DFT results

formula, case, theory, remark, ΔETS (vs. separated reactants) [eV], ΔE‡ (from the adsorbed state) [eV]
amorphous HfO2 surface with an OH density of 6.7 nm⁻², "reaction [C8H11O2Si]* + HfCp(NMe2)3 → NMe2* + [C8H11O2Si]Hf(C5H5)(NMe2)2* (HfCp(NMe2)3 = (cyclopentadienyl)tris(dimethylamido)hafnium) at a full inhibitor layer of trimethoxy(phenyl)silane (bound by SiPh(OMe)3 + H* → SiC8H11O2* + CH4O; 2.5 per nm²), surface cell area 1.19 nm²", rev-vdW-DF2//r2SCAN+rVV10, "not checked against measurements; from a constrained structure, not a true saddle; one patch of a glass that a learned potential made", 3.53, 4.25